Simulation summary

1. SrFePdAl5 (Imm2): r2SCAN + spin-orbit coupling orbital contribution to the Fe magnetic moment with spins oriented along the c axis 0.066 Bohr magnetons, orbital moment per Fe atom (M ∥ a) 0.066 Bohr magnetons
2. Mn2AuC (P63/mmc): r2SCAN + spin-orbit coupling orbital contribution to the Mn magnetic moment with spins oriented along the c axis 0.013 Bohr magnetons, orbital contribution to the C magnetic moment with spins oriented along the c axis 0.000 Bohr magnetons, orbital moment per Mn atom (M ∥ a) -0.012 Bohr magnetons, orbital moment per C atom (M ∥ a) -0.002 Bohr magnetons
3. Co2Pd2Pt5 (P-1): r2SCAN + spin-orbit coupling m_orb(Co) for M ∥ [1 0.26 0.46] 0.088 Bohr magnetons, m_orb(Pd) for M ∥ [1 0.26 0.46] 0.004 Bohr magnetons, m_orb(Co) for M ∥ [0.57 1 −0.03] 0.071 Bohr magnetons, m_orb(Pd) for M ∥ [0.57 1 −0.03] 0.010 Bohr magnetons
4. BCoV (#189): r2SCAN + spin-orbit coupling orbital contribution to the Co magnetic moment with spins oriented along the c axis 0.026 Bohr magnetons
5. In2CrF5 (C2/m): r2SCAN + spin-orbit coupling m_orb(Cr) for M ∥ [0.09 1 −0.02] -0.026 Bohr magnetons, m_orb(Cr) for M ∥ [1 −0.22 0.23] -0.026 Bohr magnetons
6. CoMn2Pd (#123): r2SCAN + spin-orbit coupling orbital contribution to the Mn magnetic moment with spins oriented along the c axis 0.012 Bohr magnetons, orbital contribution to the Pd magnetic moment with spins oriented along the c axis 0.022 Bohr magnetons, orbital moment per Mn atom (M ∥ a) 0.010 Bohr magnetons, orbital moment per Co atom (M ∥ a) 0.045 Bohr magnetons, orbital moment per Pd atom (M ∥ a) 0.028 Bohr magnetons
7. CoGaIrMn (#216): r2SCAN + spin-orbit coupling μ_orb of Mn (spins ∥ [1 −1 1]) 0.038 Bohr magnetons, μ_orb of Co (spins ∥ [1 −1 1]) 0.025 Bohr magnetons, μ_orb of Ga (spins ∥ [1 −1 1]) -0.007 Bohr magnetons, μ_orb of Mn (spins ∥ [110]) 0.045 Bohr magnetons, μ_orb of Co (spins ∥ [110]) 0.017 Bohr magnetons
8. MnS4Si (#12): r2SCAN + spin-orbit coupling Mn orbital magnetic moment (spin quantization axis along b) 0.005 Bohr magnetons, m_orb(Mn) for M ∥ [0.30 0 1] 0.004 Bohr magnetons
9. FeNiPt2 (#123): r2SCAN + spin-orbit coupling orbital contribution to the Fe magnetic moment with spins oriented along the c axis 0.071 Bohr magnetons, orbital contribution to the Pt magnetic moment with spins oriented along the c axis 0.077 Bohr magnetons, orbital moment per Fe atom (M ∥ a) 0.072 Bohr magnetons, orbital moment per Ni atom (M ∥ a) 0.056 Bohr magnetons, orbital moment per Pt atom (M ∥ a) 0.094 Bohr magnetons
10. FeO8RbS2 (#147): r2SCAN + spin-orbit coupling m_orb(Fe) for M ∥ [1 0.02 0.03] 0.015 Bohr magnetons, m_orb(Fe) for M ∥ [0.48 1 0.11] 0.015 Bohr magnetons
11. AlCrPd6 (#65): r2SCAN + spin-orbit coupling Cr orbital magnetic moment (spin quantization axis along b) 0.012 Bohr magnetons, orbital moment per Cr atom (M ∥ a) 0.016 Bohr magnetons
12. CoPt3 (#166): r2SCAN + spin-orbit coupling orbital moment per Co atom (M ∥ a) 0.043 Bohr magnetons
13. Al2BCaFe2 (#123): r2SCAN + spin-orbit coupling orbital contribution to the Fe magnetic moment with spins oriented along the c axis 0.031 Bohr magnetons, μ_orb of Fe (spins ∥ [1 −1 0]) 0.046 Bohr magnetons
14. GaIrMnV (#119): r2SCAN + spin-orbit coupling orbital contribution to the Mn magnetic moment with spins oriented along the c axis 0.044 Bohr magnetons, orbital contribution to the Ir magnetic moment with spins oriented along the c axis 0.036 Bohr magnetons, orbital moment per V atom (M ∥ a) 0.015 Bohr magnetons, orbital moment per Mn atom (M ∥ a) 0.040 Bohr magnetons, orbital moment per Ir atom (M ∥ a) 0.071 Bohr magnetons
15. Hf3Co2Ru (P4/mmm): r2SCAN + spin-orbit coupling orbital contribution to the Ru magnetic moment with spins oriented along the c axis 0.006 Bohr magnetons
16. MnRhZn (Cm): r2SCAN + spin-orbit coupling m_orb(Mn) for M ∥ [1 0 0.88] 0.017 Bohr magnetons, m_orb(Rh) for M ∥ [1 0 0.88] 0.011 Bohr magnetons, Mn orbital magnetic moment (spin quantization axis along b) 0.020 Bohr magnetons
17. Li3MnO6Rh (#5): r2SCAN + spin-orbit coupling m_orb(Mn) for M ∥ [1 0 0.82] -0.019 Bohr magnetons
18. RbFeS2 (C2/c): r2SCAN + spin-orbit coupling Fe orbital magnetic moment (spin quantization axis along b) 0.032 Bohr magnetons, m_orb(Fe) for M ∥ [1 0 0.64] 0.032 Bohr magnetons
19. Cl2CrF2In2 (#2): r2SCAN + spin-orbit coupling m_orb(Cr) for M ∥ [1 0.21 0.44] -0.029 Bohr magnetons, m_orb(Cr) for M ∥ [1 −0.33 −0.70] -0.018 Bohr magnetons
20. FePS (#31): r2SCAN + spin-orbit coupling orbital moment per Fe atom (M ∥ a) 0.014 Bohr magnetons, Fe orbital magnetic moment (spin quantization axis along b) 0.026 Bohr magnetons
21. CaFeRuSi2 (#119): r2SCAN + spin-orbit coupling orbital contribution to the Fe magnetic moment with spins oriented along the c axis 0.054 Bohr magnetons, orbital moment per Fe atom (M ∥ a) 0.066 Bohr magnetons
22. KGd(SeO4)2 (P-3m1): r2SCAN + spin-orbit coupling orbital contribution to the Gd magnetic moment with spins oriented along the c axis 0.016 Bohr magnetons, orbital moment per Gd atom (M ∥ a) 0.016 Bohr magnetons
23. Co2PdPt8 (#12): r2SCAN + spin-orbit coupling m_orb(Co) for M ∥ [0.39 0 1] 0.063 Bohr magnetons, m_orb(Pd) for M ∥ [0.39 0 1] -0.001 Bohr magnetons, m_orb(Co) for M ∥ [−0.52 0 1] 0.047 Bohr magnetons, m_orb(Pd) for M ∥ [−0.52 0 1] -0.004 Bohr magnetons
24. LaRhIrO6 (P-31c): r2SCAN + spin-orbit coupling orbital contribution to the Ir magnetic moment with spins oriented along the c axis 0.044 Bohr magnetons, orbital contribution to the O magnetic moment with spins oriented along the c axis 0.017 Bohr magnetons, μ_orb of Ir (spins ∥ [1 −1 0]) 0.089 Bohr magnetons, μ_orb of O (spins ∥ [1 −1 0]) 0.017 Bohr magnetons
25. AlCrRu2 (#123): r2SCAN + spin-orbit coupling orbital contribution to the Ru magnetic moment with spins oriented along the c axis 0.026 Bohr magnetons, orbital contribution to the Cr magnetic moment with spins oriented along the c axis 0.016 Bohr magnetons, orbital moment per Ru atom (M ∥ a) 0.019 Bohr magnetons, orbital moment per Cr atom (M ∥ a) 0.003 Bohr magnetons
26. AgFeNi6 (#123): r2SCAN + spin-orbit coupling orbital contribution to the Fe magnetic moment with spins oriented along the c axis 0.054 Bohr magnetons, orbital moment per Fe atom (M ∥ a) 0.050 Bohr magnetons
27. MnFe2Ge3 (Cmmm): r2SCAN + spin-orbit coupling orbital contribution to the Mn magnetic moment with spins oriented along the c axis 0.021 Bohr magnetons, orbital contribution to the Fe magnetic moment with spins oriented along the c axis 0.047 Bohr magnetons, Mn orbital magnetic moment (spin quantization axis along b) 0.014 Bohr magnetons, Fe orbital magnetic moment (spin quantization axis along b) 0.053 Bohr magnetons
28. Cu4Ga2MgMn (#123): r2SCAN + spin-orbit coupling orbital contribution to the Mn magnetic moment with spins oriented along the c axis 0.008 Bohr magnetons, orbital moment per Mn atom (M ∥ a) 0.008 Bohr magnetons
29. CaMn2Cl6 (C2/m): r2SCAN + spin-orbit coupling Mn orbital magnetic moment (spin quantization axis along b) 0.004 Bohr magnetons, m_orb(Mn) for M ∥ [0.77 −0.02 1] 0.004 Bohr magnetons
30. Ba2CeO6Tc (#225): r2SCAN + spin-orbit coupling orbital contribution to the Ce magnetic moment with spins oriented along the c axis -0.040 Bohr magnetons, orbital contribution to the Tc magnetic moment with spins oriented along the c axis -0.050 Bohr magnetons, orbital contribution to the O magnetic moment with spins oriented along the c axis 0.002 Bohr magnetons, orbital moment per Ce atom (M ∥ a) -0.002 Bohr magnetons, orbital moment per Tc atom (M ∥ a) -0.048 Bohr magnetons, orbital moment per O atom (M ∥ a) 0.002 Bohr magnetons
31. silver chromium diselenide (#166): r2SCAN + spin-orbit coupling orbital contribution to the Cr magnetic moment with spins oriented along the c axis 0.010 Bohr magnetons, orbital contribution to the Se magnetic moment with spins oriented along the c axis 0.006 Bohr magnetons, orbital moment per Cr atom (M ∥ a) -0.009 Bohr magnetons
32. Pd14ScV (#123): r2SCAN + spin-orbit coupling orbital contribution to the Sc magnetic moment with spins oriented along the c axis -0.003 Bohr magnetons, μ_orb of Sc (spins ∥ [110]) -0.001 Bohr magnetons, μ_orb of V (spins ∥ [110]) 0.013 Bohr magnetons